DFT results

Formula, Symmetry, System, Theory, Remark, Result
Mg3Y3PdCuAl, P3, "neutral Y vacancy, 27-atom cell", BEEF-vdW, -, "near-Fermi-level density of states (DOS, window half-width ≈ 0.4 eV) 0.746 states/eV per atom"
Al2MnPdPt2Ti2, "P-4m2, No. 115", -, r²SCAN, -, "near-Fermi-level density of states (DOS, window half-width ≈ 0.4 eV) 0.484 states/eV per atom"
Mn3Te8V, -, sheet, HSE06, -, "near-Fermi-level density of states (DOS, window half-width ≈ 0.4 eV) 0.228 states/eV per atom; spin polarisation near the Fermi level 45.69 %; maximum atom-resolved spin moment 3.949 Bohr magnetons"
V2HfMoO8, Cmm2, -, PBEsol, -, "near-Fermi-level density of states (DOS, window half-width ≈ 0.4 eV) 0.463 states/eV per atom; spin polarisation near the Fermi level 31.20 %; Hill-averaged shear modulus G_H 107.7 GPa; VRH Young's modulus 281.5 GPa; maximum atom-resolved spin moment 1.014 Bohr magnetons; Poisson's ratio (Voigt–Reuss–Hill average) 0.307"
Ge2Pd3Pt3Si, "P3, No. 143", -, r²SCAN, -, "near-Fermi-level density of states (DOS, window half-width ≈ 0.4 eV) 0.194 states/eV per atom"
AgAu5In6Sn3, "P1, No. 1", "Sn_Au (q = 0) (next to 1 Ag, 6 In and 1 Sn), simulation box of 30 atoms", MS-PBEl, -, "near-Fermi-level density of states (DOS, window half-width ≈ 0.4 eV) 0.327 states/eV per atom"
CdO8Sn6Zn, "Pm, No. 6", "V_Sn (q = 0) (site 2 of 6), simulation box of 32 atoms", r²SCAN, -, "near-Fermi-level density of states (DOS, window half-width ≈ 0.4 eV) 0.093 states/eV per atom"
Mg4GaSn3, P4/mmm, "neutral Sn vacancy (site 1 of 2), 32-atom cell", PBEsol, doubtful, "near-Fermi-level density of states (DOS, window half-width ≈ 0.4 eV) 0.428 states/eV per atom"
PdPt5Te12, "C2/m, No. 12", "V_Te (q = 0) (site 3 of 4), simulation box of 36 atoms", r²SCAN, -, "near-Fermi-level density of states (DOS, window half-width ≈ 0.4 eV) 0.363 states/eV per atom"
As3Au5Ba2, "C222, No. 21", -, PBEsol, -, "near-Fermi-level density of states (DOS, window half-width ≈ 0.4 eV) 0.330 states/eV per atom"
Cu4Ga6Y, "P-6m2, No. 187", -, vdW-DF-cx, -, "near-Fermi-level density of states (DOS, window half-width ≈ 0.4 eV) 0.309 states/eV per atom"
Al2Au2U, "Cmme, No. 67", "Lu_U, 1 in every 6 substituted", SOGGA11, not the ground state, "near-Fermi-level density of states (DOS, window half-width ≈ 0.4 eV) 1.307 states/eV per atom; spin polarisation near the Fermi level 60.02 %; total spin moment per cell 11.81 Bohr magnetons; maximum atom-resolved spin moment 2.272 Bohr magnetons"